monoclinic ZnWO$_4$ (temperature: 300, mass of: W, mass: 65.4) was studied in Boltzmann equation in r²SCAN, with W's mass set to 65.4, where its share of κ$_{lat}$ due to interband phonon tunnelling at room temperature (r2SCAN, Boltzmann equation, mass substitution on one element) equals 9.45 %, its Γ$_{4ph}$/Γ$_{total}$ of heat-carrying phonons at room temperature (r2SCAN, BTE, mass of one element changed) equals 9.7 %, its phonon mean free path at 50% cumulative lattice thermal conductivity at room temperature (BTE, r2SCAN, one element's mass changed) equals 10.6 nm, its κ$_L$ along a at room temperature (BTE, r2SCAN, one element's mass modified) equals 4.38 W m⁻¹ K⁻¹, its κ$_L$ along b at room temperature (r2SCAN, phonon BTE, modified mass for one element) equals 2.84 W m⁻¹ K⁻¹ and its r²SCAN Boltzmann transport lattice thermal conductivity κ$_{lat}$ along c at room temperature with an artificial mass for one element equals 6.75 W m⁻¹ K⁻¹. chalcopyrite CdSiAs$_2$ (I$\bar{4}$2d, No. 122) (temperature: 300, mass of: Cd, mass: 24.3) was studied in Boltzmann equation in r²SCAN, with Cd's mass set to 24.3, where its share of κ$_{lat}$ due to interband phonon tunnelling at room temperature (r2SCAN, Boltzmann equation, mass substitution on one element) equals 0.68 %, its Γ$_{4ph}$/Γ$_{total}$ of heat-carrying phonons at room temperature (r2SCAN, BTE, mass of one element changed) equals 15.0 %, its phonon mean free path at 50% cumulative lattice thermal conductivity at room temperature (BTE, r2SCAN, one element's mass changed) equals 197.7 nm, its κ$_L$ along a at room temperature (BTE, r2SCAN, one element's mass modified) equals 17.39 W m⁻¹ K⁻¹, its κ$_L$ along b at room temperature (r2SCAN, phonon BTE, modified mass for one element) equals 17.39 W m⁻¹ K⁻¹ and its r²SCAN Boltzmann transport lattice thermal conductivity κ$_{lat}$ along c at room temperature with an artificial mass for one element equals 15.18 W m⁻¹ K⁻¹. Within Boltzmann equation in r²SCAN, with S's mass set to 79, Sr$_2$GeSe$_2$S$_2$ (Ama2, No. 40) (temperature: 300, mass of: S, mass: 79.0) is found to have a share of κ$_{lat}$ due to interband phonon tunnelling at room temperature (r2SCAN, Boltzmann equation, mass substitution on one element) of 17.43 %, a Γ$_{4ph}$/Γ$_{total}$ of heat-carrying phonons at room temperature (r2SCAN, BTE, mass of one element changed) of 9.3 %, a phonon mean free path at 50% cumulative lattice thermal conductivity at room temperature (BTE, r2SCAN, one element's mass changed) of 14.9 nm, a κ$_L$ along a at room temperature (BTE, r2SCAN, one element's mass modified) of 0.87 W m⁻¹ K⁻¹, a κ$_L$ along b at room temperature (r2SCAN, phonon BTE, modified mass for one element) of 0.84 W m⁻¹ K⁻¹ and a r²SCAN Boltzmann transport lattice thermal conductivity κ$_{lat}$ along c at room temperature with an artificial mass for one element of 0.88 W m⁻¹ K⁻¹. Mg3ZnSe4 (P-43m) (temperature: 300, mass of: Mg, mass: 112.4) was studied in Boltzmann equation in r²SCAN+rVV10, with Mg's mass set to 112.4, where its share of κ$_{lat}$ due to interband phonon tunnelling at room temperature (r2SCAN, Boltzmann equation, mass substitution on one element) equals 1.86 %, its Γ$_{4ph}$/Γ$_{total}$ of heat-carrying phonons at room temperature (r2SCAN, BTE, mass of one element changed) equals 12.5 %, its phonon mean free path at 50% cumulative lattice thermal conductivity at room temperature (BTE, r2SCAN, one element's mass changed) equals 128.2 nm, its κ$_L$ along a at room temperature (BTE, r2SCAN, one element's mass modified) equals 10.26 W m⁻¹ K⁻¹, its κ$_L$ along b at room temperature (r2SCAN, phonon BTE, modified mass for one element) equals 10.26 W m⁻¹ K⁻¹ and its r²SCAN Boltzmann transport lattice thermal conductivity κ$_{lat}$ along c at room temperature with an artificial mass for one element equals 10.26 W m⁻¹ K⁻¹. Within Boltzmann equation in r²SCAN+rVV10, with In's mass set to 300, TlSe-type TlInS$_2$ (temperature: 300, grain: 20, mass of: In, mass: 300.0) is found to have a share of κ$_{lat}$ due to interband phonon tunnelling at room temperature (r2SCAN, Boltzmann equation, mass substitution on one element) of 13.37 %, a Γ$_{4ph}$/Γ$_{total}$ of heat-carrying phonons at room temperature (r2SCAN, BTE, mass of one element changed) of 31.8 %, a phonon mean free path at 50% cumulative lattice thermal conductivity at room temperature (BTE, r2SCAN, one element's mass changed) of 4.0 nm, a κ$_L$ along a at room temperature (BTE, r2SCAN, one element's mass modified) of 0.42 W m⁻¹ K⁻¹, a κ$_L$ along b at room temperature (r2SCAN, phonon BTE, modified mass for one element) of 0.42 W m⁻¹ K⁻¹ and a r²SCAN Boltzmann transport lattice thermal conductivity κ$_{lat}$ along c at room temperature with an artificial mass for one element of 1.57 W m⁻¹ K⁻¹. CdZn3Te4 (P-43m) (temperature: 300, mass of: Cd, mass: 65.4) was studied in Boltzmann equation in r²SCAN+rVV10, with Cd's mass set to 65.4, where its share of κ$_{lat}$ due to interband phonon tunnelling at room temperature (r2SCAN, Boltzmann equation, mass substitution on one element) equals 1.45 %, its Γ$_{4ph}$/Γ$_{total}$ of heat-carrying phonons at room temperature (r2SCAN, BTE, mass of one element changed) equals 24.3 %, its phonon mean free path at 50% cumulative lattice thermal conductivity at room temperature (BTE, r2SCAN, one element's mass changed) equals 239.6 nm, its κ$_L$ along a at room temperature (BTE, r2SCAN, one element's mass modified) equals 10.35 W m⁻¹ K⁻¹, its κ$_L$ along b at room temperature (r2SCAN, phonon BTE, modified mass for one element) equals 10.35 W m⁻¹ K⁻¹ and its r²SCAN Boltzmann transport lattice thermal conductivity κ$_{lat}$ along c at room temperature with an artificial mass for one element equals 10.35 W m⁻¹ K⁻¹. Within Boltzmann equation in r²SCAN, with V's mass set to 180.9, sulvanite-type Cu$_3$VTe$_4$ (temperature: 300, mass of: V, mass: 180.9) is found to have a share of κ$_{lat}$ due to interband phonon tunnelling at room temperature (r2SCAN, Boltzmann equation, mass substitution on one element) of 0.82 %, a Γ$_{4ph}$/Γ$_{total}$ of heat-carrying phonons at room temperature (r2SCAN, BTE, mass of one element changed) of 9.3 %, a phonon mean free path at 50% cumulative lattice thermal conductivity at room temperature (BTE, r2SCAN, one element's mass changed) of 98.8 nm, a κ$_L$ along a at room temperature (BTE, r2SCAN, one element's mass modified) of 5.70 W m⁻¹ K⁻¹, a κ$_L$ along b at room temperature (r2SCAN, phonon BTE, modified mass for one element) of 5.70 W m⁻¹ K⁻¹ and a r²SCAN Boltzmann transport lattice thermal conductivity κ$_{lat}$ along c at room temperature with an artificial mass for one element of 5.70 W m⁻¹ K⁻¹. RuSi$_2$ (Cmce, No. 64) (temperature: 300, mass of: Ru, mass: 55.8) was studied in Boltzmann equation in r²SCAN, with Ru's mass set to 55.8, where its share of κ$_{lat}$ due to interband phonon tunnelling at room temperature (r2SCAN, Boltzmann equation, mass substitution on one element) equals 2.76 %, its Γ$_{4ph}$/Γ$_{total}$ of heat-carrying phonons at room temperature (r2SCAN, BTE, mass of one element changed) equals 2.6 %, its phonon mean free path at 50% cumulative lattice thermal conductivity at room temperature (BTE, r2SCAN, one element's mass changed) equals 53.5 nm, its κ$_L$ along a at room temperature (BTE, r2SCAN, one element's mass modified) equals 23.40 W m⁻¹ K⁻¹, its κ$_L$ along b at room temperature (r2SCAN, phonon BTE, modified mass for one element) equals 25.36 W m⁻¹ K⁻¹ and its r²SCAN Boltzmann transport lattice thermal conductivity κ$_{lat}$ along c at room temperature with an artificial mass for one element equals 24.11 W m⁻¹ K⁻¹. Within Boltzmann equation in r²SCAN, with La's mass set to 88.9, perovskite LaScO$_3$ (temperature: 300, mass of: La, mass: 88.9) is found to have a share of κ$_{lat}$ due to interband phonon tunnelling at room temperature (r2SCAN, Boltzmann equation, mass substitution on one element) of 9.16 %, a Γ$_{4ph}$/Γ$_{total}$ of heat-carrying phonons at room temperature (r2SCAN, BTE, mass of one element changed) of 8.3 %, a phonon mean free path at 50% cumulative lattice thermal conductivity at room temperature (BTE, r2SCAN, one element's mass changed) of 46.6 nm, a κ$_L$ along a at room temperature (BTE, r2SCAN, one element's mass modified) of 4.76 W m⁻¹ K⁻¹, a κ$_L$ along b at room temperature (r2SCAN, phonon BTE, modified mass for one element) of 5.55 W m⁻¹ K⁻¹ and a r²SCAN Boltzmann transport lattice thermal conductivity κ$_{lat}$ along c at room temperature with an artificial mass for one element of 5.51 W m⁻¹ K⁻¹. melilite-type Sr$_2$MgSi$_2$O$_7$ (temperature: 300, mass of: Sr, mass: 137.3) was studied in Boltzmann equation in r²SCAN, with Sr's mass set to 137.3, where its share of κ$_{lat}$ due to interband phonon tunnelling at room temperature (r2SCAN, Boltzmann equation, mass substitution on one element) equals 17.23 %, its Γ$_{4ph}$/Γ$_{total}$ of heat-carrying phonons at room temperature (r2SCAN, BTE, mass of one element changed) equals 8.7 %, its phonon mean free path at 50% cumulative lattice thermal conductivity at room temperature (BTE, r2SCAN, one element's mass changed) equals 30.3 nm, its κ$_L$ along a at room temperature (BTE, r2SCAN, one element's mass modified) equals 2.79 W m⁻¹ K⁻¹, its κ$_L$ along b at room temperature (r2SCAN, phonon BTE, modified mass for one element) equals 2.79 W m⁻¹ K⁻¹ and its r²SCAN Boltzmann transport lattice thermal conductivity κ$_{lat}$ along c at room temperature with an artificial mass for one element equals 1.93 W m⁻¹ K⁻¹. ordered ZnTe$_{0.5}$S$_{0.5}$ (R3m, No. 160) (temperature: 300, grain: 20, mass of: S, mass: 79.0) was studied in Boltzmann equation in r²SCAN+rVV10, with S's mass set to 79, where its share of κ$_{lat}$ due to interband phonon tunnelling at room temperature (r2SCAN, Boltzmann equation, mass substitution on one element) equals 0.89 %, its Γ$_{4ph}$/Γ$_{total}$ of heat-carrying phonons at room temperature (r2SCAN, BTE, mass of one element changed) equals 16.3 %, its phonon mean free path at 50% cumulative lattice thermal conductivity at room temperature (BTE, r2SCAN, one element's mass changed) equals 68.1 nm, its κ$_L$ along a at room temperature (BTE, r2SCAN, one element's mass modified) equals 9.91 W m⁻¹ K⁻¹, its κ$_L$ along b at room temperature (r2SCAN, phonon BTE, modified mass for one element) equals 9.91 W m⁻¹ K⁻¹ and its r²SCAN Boltzmann transport lattice thermal conductivity κ$_{lat}$ along c at room temperature with an artificial mass for one element equals 9.33 W m⁻¹ K⁻¹. Within Boltzmann equation in r²SCAN+rVV10, with Mg's mass set to 112.3, ordered Mg$_{0.5}$Zn$_{0.5}$Se$_{0.5}$S$_{0.5}$ (P3m1, No. 156) (temperature: 300, mass of: Mg, mass: 112.3) is found to have a share of κ$_{lat}$ due to interband phonon tunnelling at room temperature (r2SCAN, Boltzmann equation, mass substitution on one element) of 0.29 %, a Γ$_{4ph}$/Γ$_{total}$ of heat-carrying phonons at room temperature (r2SCAN, BTE, mass of one element changed) of 15.8 %, a phonon mean free path at 50% cumulative lattice thermal conductivity at room temperature (BTE, r2SCAN, one element's mass changed) of 159.8 nm, a κ$_L$ along a at room temperature (BTE, r2SCAN, one element's mass modified) of 17.20 W m⁻¹ K⁻¹, a κ$_L$ along b at room temperature (r2SCAN, phonon BTE, modified mass for one element) of 17.20 W m⁻¹ K⁻¹ and a r²SCAN Boltzmann transport lattice thermal conductivity κ$_{lat}$ along c at room temperature with an artificial mass for one element of 13.61 W m⁻¹ K⁻¹.